Calculated properties

Y10BC [C2/m] was studied in PBEsol, where its N(E) within ~0.4 eV of EF equals 1.339 states/eV per atom and its highest Γ-point phonon frequency of the simulation cell equals 509.5 cm-1.